Calculated properties

When the recoil ejection of HfF5 from the surface of amorphous HfO₂ slab, bare before O was replaced by 2 F at 7.5 per nm² (collective kick of the HfF₅ unit (shared ligands in) along the surface normal, outward, 2 Hf–F and 4 F–Hf bonds to the surface, Hf at −1.82 Å relative to the highest atom, 1.19 nm² cell, 0 K, one 16.5 eV trajectory) is calculated with r2SCAN molecular dynamics (remark: may be off, as the trajectory didn't conserve energy well; a learned potential made the glass), the kinetic energy of the HfF5 along the normal (at 15.78 fs) is 14.34 eV, the kinetic energy of the HfF5 along the normal (at 31.91 fs) is 11.34 eV, the kinetic energy of the HfF5 along the normal (at 50.57 fs) is 9.06 eV, the kinetic energy of the HfF5 along the normal (at 73.06 fs) is 7.56 eV, the kinetic energy of the HfF5 along the normal (at 95.57 fs) is 6.47 eV and the kinetic energy of the HfF5 along the normal (at 118.37 fs) is 5.78 eV.
We ran r2SCAN + T-matrix and Boltzmann transport on an Alᵢ center in zinc-blende gallium phosphide (defect charge +1, concentration 1e20 cm⁻³, carrier-phonon scattering not included) (remark: this method missed its lab check on dopants that give free carriers; the defect's scattering is probably a little low; may not be converged in the phonon mesh) and found that its lattice thermal conductivity at 200 K is 47.4 W/(m K), its lattice thermal conductivity at 400 K is 25.7 W/(m K) and its lattice thermal conductivity at 600 K is 18.5 W/(m K).
When an O atom (bonded to 2 In and 1 Ga; 3.19 Å from the defect) at interstitial H (charge -1; as a hydroxyl; nearest metals Ga at 2.6 Å, Ga at 2.6 Å, Ga at 2.7 Å, Ga at 2.8 Å and Ga at 3.0 Å) in amorphous ternary oxide containing indium and gallium in a mole ratio of 1 to 5 is calculated with HSE06 on r2SCAN geometries (remark: such values missed their lab check; a learned potential made the glass; metals trap two of the electrons, and in HSE06 such forms are almost never as stable as charge +1; includes a lasting rearrangement of the glass), the quadrupole coupling C_Q of ¹⁷O is 5.99 MHz.
We ran ωB97M-V/SMD//B3LYP-D4 on the aqueous Ge(SiH₃)(OH)₂-SiH₃ + HF reaction (Ge–Si cleavage, SiGe cluster model) (1 M etchant, +2 explicit H2O, direct reaction, no adduct formed) (remark: this method missed its lab check; the change with temperature is unreliable; ωB97M-V's barriers for Ge and SiGe are far above those from measured etch rates) and found that its Gibbs energy barrier at 80 °C (largest rise from the reactants or any minimum reached first) is 167.7 kJ/mol and its log10 of the Eyring rate per bond in s⁻¹ (80 °C, 1 mol/L of etchant) is -11.9.
We ran r²SCAN on Re on Si's site in 4H-SiC in P63mc (in its lowest form at each charge) (remark: not checked against measurements) and found that its lowest principal value of the elastic dipole (positive if it expands the crystal) (charge 0) is 8.2 eV, its middle principal value of the elastic dipole (positive if it expands the crystal) (charge 0) is 9.1 eV and its highest principal value of the elastic dipole (positive if it expands the crystal) (charge 0) is 11.2 eV.
We ran a mean-field microkinetic model on rev-vdW-DF2 (worse than guessing on published processes) on thermal ALD of TiSi2 on Si-terminated C49-TiSi2(021) (axes a < c < b) from Ti(CH3CH(CH3)O)4, then SiH4, then H2 (doses: 10 Pa for 2 s then 100 Pa for 10 s then 100 Pa for 10 s, with 5 s purges) (remark: this model missed its lab check; growth from the precursor alone may be false; the model has no sink for the precursor's carbon, so any that stays limits growth; no growth of TiSi2, with solid SiC favoured; that may be false, as this functional puts deposition too far uphill; the precursor alone deposits more if its residues can form a compound) and found that its net Si growth per cycle (400 °C) is 0.057 atoms/nm² and its net Ti growth per cycle (400 °C) is 0.029 atoms/nm².
When the etch step (*Ge)(*Si)GeCl2 + Cl(g) → (*Ge)GeCl3 + *Si• (Cl• breaking the Ge-Si back bond, from the Ge side; once the site has reacted with 1 Cl2) on Si0.5Ge0.5(100)-(2×1), with one Cl on each dimer atom (at a site where one Ge atom starts bonded to Cl at 2.18, Cl at 2.27, Si at 2.44, Ge at 2.53 Å, 1.22 nm² cell) is calculated with r2SCAN+rVV10 (remark: this method missed its lab check on barriers; includes the strain of a crowded layer; one random arrangement of the alloy; semilocal DFT tends to lower or remove radicals' barriers; the path was followed in a higher electronic state; the saddle may be that of another motion), the activation barrier (from the adsorbed state) is 0.31 eV and the reverse barrier is 2.12 eV.
We ran TASK on r2SCAN geometries on antimony-doped Si₃Ge (P-4m2) containing 1.9×10²⁰ cm⁻³ of substitutional Sb_Ge (1.56% of that sublattice) (chemically ordered alloy, periodic neutral impurities, r2SCAN lattice of the undoped host, spin-orbit coupling neglected) (remark: not checked against measurements) and found that its dopant scattering potential for electrons (rms matrix element times cell volume, between states 0.40 Å⁻¹ apart and 0.20 eV from the band edge) is 54 eV Å³.
We ran r2SCAN+rVV10 on cluster of 2 Ni atoms on Pt(111) (most stable configuration found, no reaction with the surface) (remark: this method missed its lab check; the program warned about an electronic state) and found that its binding energy per atom against isolated adatoms (positive if bound) is -0.02 eV, its energy to detach one atom as an isolated adatom is -0.04 eV, its energy per atom relative to the bulk metal is 0.69 eV and its binding energy per atom against free atoms (positive if bound) is 4.16 eV.
When the transition state for gas-phase ligand exchange between WOF₄ and BCl₃ to give WOClF₃ and BCl₂F (S = 0 pathway, step 2 of 2) is calculated with ωB97X-D3(BJ), the W-F distance (bond that the reaction breaks) is 2.30 Å, the W-F Mayer bond order (bond that the reaction breaks) is 0.21, the B-Cl distance (bond that the reaction breaks) is 2.54 Å, the B-Cl Mayer bond order (bond that the reaction breaks) is 0.26, the W-Cl distance (bond that the reaction forms) is 2.43 Å and the W-Cl Mayer bond order (bond that the reaction forms) is 0.79.
We ran LAK on r2SCAN geometries on an O atom (bonded to 2 In and 2 Zn; 3.15 Å from the defect) at an O vacancy (charge +2; the missing O was bonded to 4 Zn; nearest metals Zn at 2.0 Å, Zn at 2.1 Å, Zn at 2.1 Å, Zn at 2.3 Å and Ga at 3.3 Å) in amorphous In-Ga-Zn-O (In:Ga:Zn = 5:1:6) (remark: such values missed their lab check; a learned potential made the glass) and found that its quadrupole coupling C_Q of ¹⁷O is -1.65 MHz.
When an extra W atom in amorphous Ta3N5 (charge +2, Fermi level at mid-gap, mean over cells' lowest sites) is calculated with PBEsol on r2SCAN geometries (remark: not checked against measurements; a learned potential made the glass; charge or spin leaves the guest in some cells; the glass settled further in some cells; this method may prefer other sites), the solution energy (against bulk W) is -2.90 eV and the solution energy (against a free W atom) is -12.05 eV.
We ran rev-vdW-DF2 on an ordered monolayer of the phosphonic acid C8H19O3P (R-PO(OH)2 → RPO3* + H2, R = octyl) on bare NiAl(110) (3.46 molecules per nm², 2 per cell) (remark: this kind of calculation missed its lab check; such changes were mostly too negative; the molecules pull a cation off the surface, and may etch it) and found that its change in work function on coating is -1.77 eV.
When the bimolecular gas-phase exchange ScHCl₂ + SiH₄ → ScH₂Cl + SiH₃Cl is calculated with collision-limit rate theory on ωB97M-V//ωB97X-D3(BJ) (remark: not checked against measurements; no saddle was found, and the real rate may be far lower), the log10 of an upper bound on the reaction probability per collision (100 °C, high-pressure limit) is -18.5, the log10 of an upper bound on the reaction probability per collision (200 °C, high-pressure limit) is -14.4, the log10 of an upper bound on the reaction probability per collision (300 °C, high-pressure limit) is -11.8 and the log10 of an upper bound on the reaction probability per collision (400 °C, high-pressure limit) is -9.9.
We ran rev-vdW-DF2 on MoOI* → MoO* + I* on the Si-terminated Mo₅Si₃(110) surface (remark: this method missed its lab check) and found that its activation barrier from the adsorbed reactant is 1.58 eV.
When the second transition state in the aqueous cleavage of the Ge-O bond of Ge(OH)3-OSiH3 (a cluster model of SiGe's oxide) by H3PO4 (4 further explicit waters, etchant at 1 mol/L, associative path; at this point: H transfer) is calculated with ωB97M-V/SMD//B3LYP-D4, the Ge-O Wiberg bond order (bond to the leaving group) is 0.39, the intrinsic atomic orbital charge on the central Ge is 1.75 e and the intrinsic atomic orbital charge on the leaving O is -0.88 e.
When the reaction Co(CH3C(O)CHC(CH2)O)(acac)* → Co(acac)* + CH3C(O)CHC(CH2)O* on Si-terminated CoSi2(111) (acac: acetylacetonate) is calculated with RPBE//rev-vdW-DF2 (remark: the saddle has no imaginary mode on a rigid slab; the barrier may be too low, as DFT didn't follow the whole path; the top lies below the separated reactants or products), the activation barrier from the adsorbed reactant is -0.11 eV.
We ran r²SCAN on an O atom (bonded to 2 In and 1 Zn; 3.08 Å from the defect) at an O vacancy (charge +2; the missing O was bonded to 1 In, 1 Ga and 1 Zn; nearest metals Ga at 2.2 Å, In at 2.5 Å, Zn at 2.6 Å, In at 3.1 Å and Ga at 3.5 Å) in amorphous In-Ga-Zn-O (In:Ga:Zn = 3:2:1) (remark: not checked against measurements; a learned potential made the glass; without the cell's charged background, about 0.2 eV higher per unit of positive charge; with the core hole its sign may differ) and found that its initial-state O 1s binding-energy shift (relative to its element's mean in the defect-free film) is 0.03 eV and its initial-state O 1s binding-energy shift (relative to the same atom without the defect) is 0.21 eV.
When fluorinated α-Al₂O₃(0001) (15.3 bridging F/nm²) after adsorption of 4.4 HF/nm² (in-plane supercell area: 1.37 nm2) is calculated with r2SCAN+rVV10 (remark: a rebuilt layer, which a real surface needn't reach), the mean Bader charge (added F bonded to 2 Al) is -0.89 e and the mean F-Al bond length (added F bonded to 2 Al) is 1.822 Å.
We ran rev-vdW-DF2//r2SCAN+rVV10 on the reaction O-H* + Zr(NMe2)4 → O-Zr(NMe2)3* + HNMe2 (first ligand exchange) on hydroxylated bixbyite In₂O₃(111) (3.4 bridging OH nm⁻²) (1.78 nm² simulation cell) (remark: r2SCAN+rVV10 missed its lab check on barriers; a barrierless path may exist) and found that its activation barrier (from the adsorbed state) is 0.05 eV, its transition-state energy (relative to the separated reactants) is -1.75 eV, its reverse barrier (from the adsorbed products) is 0.47 eV and its overall barrier (largest rise from any state to a later one, desorption included) is 0.70 eV.
When gaseous Cu(nacnac)(OH2) (name: aqua(N,N'-dimethyl-2,4-pentanediiminato)copper) is calculated with G0W0@ωB97X-D3(BJ)//ωB97X-D3(BJ) (remark: not checked against measurements), the binding energy of occupied level 13 (counted from the highest, with levels of like energy grouped) is 13.5 eV, the binding energy of occupied level 14 (counted from the highest, with levels of like energy grouped) is 14.0 eV, the binding energy of occupied level 15 (counted from the highest, with levels of like energy grouped) is 14.0 eV, the binding energy of occupied level 16 (counted from the highest, with levels of like energy grouped) is 14.2 eV, the binding energy of occupied level 17 (counted from the highest, with levels of like energy grouped) is 14.8 eV and the binding energy of occupied level 18 (counted from the highest, with levels of like energy grouped) is 15.4 eV.
We ran GGA-PBEsol on the P21/c monoclinic phase of ZrO₂ with Ce dopants occupying 12.5% of cation sites (+2% biaxial strain relative to the polar phase's (001) plane, lowest-energy orientation for this phase, one Zr₂₈Ce₄O₆₄ SQS cell) (remark: not checked against measurements) and found that its energy relative to the polar Pca21 film is -59.5 meV per formula unit.
We ran r²SCAN on a Si dangling bond (backed by two Si and one O) near the interface of SiO2 on Si0.75Ge0.25(001) strained to Si (0.7 Å into the Si0.75Ge0.25 from interface 2, total charge +1, reaction: Si-F → bare Si + F in a nearby bond) (remark: one path at one site in one model; more than one step, with one saddle converged; not checked against measurements) and found that its reverse barrier is 1.15 eV.
We ran HSE on Te on O's site in alpha-quartz SiO2 in P3221 (charge +1, spin 1/2, about C1 symmetry, nucleus: O with 2 Si at 1.62 to 1.63 Å, 3.12 Å from the atom with the most spin) and found that its principal ¹⁷O hyperfine value (smallest in size) is -17.5 MHz, its principal ¹⁷O hyperfine value (middle in size) is -17.5 MHz, its principal ¹⁷O hyperfine value (largest in size) is -32.5 MHz and its core-polarization part of the isotropic ¹⁷O hyperfine coupling is 3.67 MHz.
We ran r²SCAN on the nearest metal to an H on metal at an O vacancy holding two H (charge 0) in amorphous In-Zn oxide (In:Zn = 1:1) (remark: such values missed their lab check; a learned potential made the glass; some sites aren't minima in HSE06; some sites include a lasting rearrangement of the glass) and found that its size of the quadrupole coupling C_Q of ⁶⁷Zn (mean over 5 sites where that is Zn) is 21.0 MHz, its size of the quadrupole coupling C_Q of ⁶⁷Zn (lowest of 5 sites where that is Zn) is 10.1 MHz, its size of the quadrupole coupling C_Q of ⁶⁷Zn (highest of 5 sites where that is Zn) is 33.0 MHz and its scatter (1σ) of the size of the quadrupole coupling C_Q of ⁶⁷Zn (over 5 sites where that is Zn) is 8.3 MHz.
We ran RPBE//rev-vdW-DF2 on Ru(C2H5)Cp(CO)2 adsorbed on Ru(10-15) precovered with 8.9 O per nm² (1.69 nm² cell) (remark: the same calculation in rev-vdW-DF2 missed its lab check on clean surfaces; the layer rearranges into a higher form than its reference, and a lower one may exist; the layer has a lower arrangement that the search missed; the search may have missed a lower arrangement of the layer; it binds differently on the clean surface) and found that its change in adsorption energy from the clean surface (positive if weaker) is 0.59 eV.
We ran a mean-field microkinetic model on optB88-vdW//rev-vdW-DF2 (worse than guessing on published processes) on thermal ALD of NiSi on Ni/Si-terminated NiSi(010) (axes b < a < c) from Ni(EtCp)2, then SiCl4, then H2 (doses: 10 Pa for 2 s then 100 Pa for 10 s then 100 Pa for 10 s, with 5 s purges) (remark: this model missed its lab check; growth from the precursor alone may be false; the model has no sink for the precursor's carbon, so any that stays limits growth; unlimited, CVD-like growth from an endless supply of gas, off the film's composition, with solid C favoured) and found that its net Ni growth per cycle (200 °C) is 0.63 atoms/nm² and its net Si growth per cycle (200 °C) is 0.00 atoms/nm².
When cleavage through a sheet of interstitial H in the (001) plane of MoSi2 in I4/mmm (C11b structure, 2.44 H per nm² or 1 per 4 primitive cells of the plane, neutral cell, cut between atomic planes 1.33 Å apart, with Si outermost on both sides, with H on the relaxed surface after cleaving) is calculated with r²SCAN, the work function (of the face with H) is 4.47 eV.
We ran ωB97M-V/SMD//B3LYP-D4 on the Si(CH₂SiH₃)(OH)₂-NHSiH₃ + 2 HF reaction (aqueous, Si-N cleavage, SiCN cluster model) (extra explicit H2O: 3, etchant: 1 mol/L, preassociated, mechanism: associative) (remark: this method missed its lab check; the change with temperature is unreliable; ωB97M-V's Si-N barriers are far below those from measured etch rates) and found that its Gibbs energy barrier at 80 °C (largest rise from the reactants or any minimum reached first) is 51.3 kJ/mol and its log10 of the Eyring rate per bond in s⁻¹ (80 °C, 1 mol/L of preassociated etchant) is 5.3.
We ran PBE0-D3(BJ)/SMD//B3LYP-D4 on the wet-etch step cleaving the Si-H bond of SiH(GeH₃)₂-H (SiGe cluster model) with OH⁻ and N(CH₃)₄⁺ in water (3 extra explicit H2O, [preassociated etchant] = 1 M, associative alternative to the lowest-energy path found) (remark: this method missed its lab check) and found that its Gibbs energy barrier at 25 °C (largest rise from the reactants or any minimum reached first) is 73.1 kJ/mol.
When Co(CO)_ad on the CoAl(110) facet terminated by both Al and Co and already bearing Al(CH₃) at a surface density of 6.6 nm⁻² (periodic surface cell of 0.91 square nanometres) is calculated with r2SCAN+rVV10//rev-vdW-DF2 (remark: the same calculation in rev-vdW-DF2 missed its lab check on clean surfaces; the slab's lower magnetic state isn't used), the formation energy (against Co(s), CH4(g), H2O(g) and H2(g)) is 1.19 eV.
When a supported Sb_2 cluster on a single layer of MoTe₂ (adsorption only, no surface reaction) is calculated with r2SCAN+rVV10 (remark: this method missed its lab check), the energy of the heaped or upright form less the flat-lying form is 0.08 eV.